Pt4SSe7 (space group Pm), sheet, 1 layer | rev-vdW-DF2 (remark: doubtful) | ionization potential: 6.0 eV
lithium magnesium arsenide (LiMgAs) (space group F-43m, no. 216), (1 1 0)-oriented surface, 11.0 Å thick layer | r²SCAN | ionization potential: 4.8 eV
GeO4Zr (space group I-4m2, no. 119) | r2SCAN+rVV10 (remark: doubtful: it includes the strain energy of another functional's geometry) | formation enthalpy: -2.7 eV atom⁻¹
scheelite-type LuO4V (space group I4_1/a, no. 88), neutral vanadium vacancy (Vac_{V}), supercell of 24 atoms | GGA-PBEsol | total spin magnetic moment of the cell: 5 Bohr magnetons | maximum site-projected spin moment: 0.563 Bohr magnetons